Simulation summary

At the vdW-DF-cx level, Li₄C₂PN₃ (space group Amm2) shows a calculated band gap of 2.27 eV.
At the DFT (PBEsol) level, a sheet of Ti₃WTe₆S₂ shows a calculated band gap of 0.00 eV.
At the DFT (PBE) level, a Hg dopant on an Al site in calcite-type AlBO₃ (space group R3̄c) (1 of 8 replaced) shows a calculated widest gap near the Fermi level of 4.150 eV and a calculated gap between filled and empty levels of 0.000 eV.
At the MACE-MPA-0+D3(BJ) (machine-learned potential) level, a neutral missing Mg atom in cadmium magnesium telluride (CdMgTe₂) (space group P3m1) (36-atom supercell, referenced to the pure elements) shows a formation energy of 2.45 eV.
According to DFT (PBE), a (010)-oriented surface of PtPd₂Hg intermetallic (space group C2/m) (7.3 Å slab) has a mean distance to the nearest neighbour of 2.725 Å, a distance between the film's outermost nuclei of 6.231 Å and a shortest distance between two atoms of 2.640 Å.
At the PBE+D3(BJ) level, Sc₂SeTe₂ (space group R3̄m) shows a volume of 25.9 Å³/atom.
At the DFT (PBE) level, Al substituting for Cd (next to 6 Se) in Cd3SSe2 (space group P-3m1) (1 in 12) shows a substitution energy of -0.59 eV.
According to DFT-LDA, a (112̄0)-oriented surface of cadmium zinc telluride (CdZn₄Te₅) (space group R3m) (4.3 Å slab) has an electron affinity of 3.00 eV.
At the PBE0@PBE level, a (112̄0)-oriented surface of NaHFCl (space group R3m) (10.2 Å slab) shows an ionization potential of 8.42 eV.
According to DFT (PBE), a (112̄0)-oriented surface of indium gallium magnesium oxide (InGaMgO₄) (space group R3m) (5.0 Å slab) has an ionization potential of 5.62 eV.
At the PBE+D3(BJ) level, a neutral S vacancy (site 2 of 3) in Ge4S7Se (space group R3m) (24-atom cell, from the pure elements) (remark: doubtful: it includes the strain energy of another functional's geometry) shows a formation energy of 1.23 eV.
According to DFT (PBE), Fe₂CoNi intermetallic (space group P4/mmm) has a density of states within about 0.2 eV of the Fermi level of 1.153 states/eV per atom, a mean Fermi velocity of 2.549 10⁵ m/s, a spin polarisation near the Fermi level of -74.06 % and a largest spin moment on one atom of 2.768 μB.